DFT results

1. substitutional Zn on one Al site 4.0 Å below the Al-terminated Al3Ta(110) surface: rev-vdW-DF2 height of Zn relative to the top atomic plane of the clean surface -3.96 angstrom, off-site displacement of Zn 0.01 angstrom, minimum Zn–Ta interatomic distance 2.72 angstrom, minimum Zn–Al interatomic distance 2.83 angstrom, q_Bader(Zn) -0.52 e, maximum atomic displacement d_max in the host 0.03 angstrom
2. single gas-phase pair of neutral Hg and Pb atoms, lowest electronic state found, relative to the separate atoms: scalar-relativistic CCSD(T) (remark: not checked against measurements; lacks spin-orbit coupling, which matters here) pair interaction energy at an interatomic distance of 1.2 Å 178.3 eV, pair interaction energy at an interatomic distance of 1.3 Å 117.5 eV, pair interaction energy at an interatomic distance of 1.4 Å 76.78 eV, pair interaction energy at an interatomic distance of 1.5 Å 50.10 eV, pair interaction energy at an interatomic distance of 1.6 Å 32.67 eV, pair interaction energy at an interatomic distance of 1.8 Å 13.70 eV
3. hexagonal Ti (space group P6_3/mmc), molybdenum on a titanium site at an I2-type (0001) stacking fault: r²SCAN (remark: this method missed its lab check; a lower structure may be missing) change in fault energy per 1% of sites, estimated for a dilute random solid solution -16.9 mJ/m²
4. Sr and Sn co-doped wurtzite AlN (12.5% and 12.5% of cation sites, respectively), stress-free, one quasi-random Al36Sr6Sn6N48 cell: r2SCAN+rVV10 (remark: not checked against measurements) a-axis lattice parameter 3.258 angstrom, lattice parameter c 5.210 angstrom
5. low-density a-InGaZnO4 model with ρ = 5.53 g·cm⁻³, O atom (bonded to 2 Ga and 1 Zn at 1.86 to 1.95 Å), defect-free, quenched sample 6: r2SCAN with semicore states (remark: such values missed their lab check; a learned potential made the glass) ¹⁷O NMR quadrupolar coupling parameter C_Q 4.67 MHz
6. amorphous 2:1:3 indium-gallium-zinc oxide, O atom (bonded to 3 In and 1 Zn; 3.33 Å from the defect) at an O vacancy (charge +2; the missing O was bonded to 2 In and 2 Zn; nearest metals Zn at 2.5 Å, Zn at 2.5 Å, In at 2.5 Å, In at 3.0 Å and Zn at 3.1 Å): HSE06 on r2SCAN geometries (remark: such values missed their lab check; a learned potential made the glass) ¹⁷O NMR quadrupolar coupling parameter C_Q 2.96 MHz
7. amorphous 1:1:2 indium-gallium-zinc oxide, Ga atom (bonded to 4 O; 3.76 Å from the defect) at an O vacancy holding one H (charge +1; as H on metal; the missing O was bonded to 1 In, 1 Ga and 2 Zn; nearest metals Zn at 1.9 Å, Zn at 1.9 Å, In at 2.3 Å, Ga at 2.9 Å and Ga at 3.6 Å): LAK on r2SCAN geometries (remark: such values missed their lab check; a learned potential made the glass) C_Q(⁷¹Ga) -11.8 MHz
8. glassy Si3N4, reaction Si-N + H2S → Si-SH + H-N of one molecule with one Si-N bond, at one 1.78 Å bond picked for a low transition state, with the attacked Si bonded to 4 N, and the leaving N to 3 Si at angles of 116° and 125° to the bond: r2SCAN+rVV10 (remark: a learned potential made the glass; the molecule splits at another bond first; the attacked bond doesn't fully break) theoretical zone-centre energy gap of the cell at the product geometry 3.25 eV
9. MoCl2 + S channel of gas-phase MoSCl2 dissociation: PBE0-D3(BJ)//ωB97X-D3(BJ) (remark: not checked against measurements) bond dissociation energy at 0 K 4.52 eV
10. amorphous HfO2 with 6.7 OH/nm², reaction Ti(NMe2)4 → Ti(NMe2)3* + NMe2* (Ti(NMe2)4 = tetrakis(dimethylamido)titanium), 1.19 nm² cell: rev-vdW-DF2//r2SCAN+rVV10 (remark: r2SCAN+rVV10 missed its lab check on barriers; a lower path may exist; includes a rearrangement of the surface; one patch of a glass that a learned potential made) E_TS − E_IS, with the adsorbed state as initial state (IS) 1.16 eV
11. amorphous 2:1:1 indium-gallium-zinc oxide, O atom (of a hydroxyl; neighbours Zn at 1.97 Å (which has 4 O), Zn at 2.02 Å (4 O), In at 2.24 Å (6 O); H at 1.006 Å; 1.01 Å from the defect) at interstitial H (charge +1; as a hydroxyl; nearest metals Zn at 2.2 Å, Ga at 2.4 Å, Zn at 2.4 Å, In at 2.6 Å and In at 2.8 Å): r2SCAN ΔSCF (remark: a learned potential made the glass; without the cell's charged background, about 0.2 eV higher per unit of positive charge) oxygen 1s core-level binding energy minus its mean value in the film without defects 1.62 eV
12. initially bare Ru(0001), after adsorbing 15.9 F per nm², reaction F(g) → F(surface), 0.76 nm² cell: RPBE//r2SCAN+rVV10 (remark: r2SCAN+rVV10 missed its lab check) ΔE_r averaged over coverage from 0 to this value -3.19 eV